First-principles data

the reaction CH3OH* + Cl* → CH3O* + HCl* on Ru(0001) by rev-vdW-DF2 (remark: this method missed its lab check; only an estimate, as no saddle converged) -> activation energy relative to the separately adsorbed reactants 1.42 eV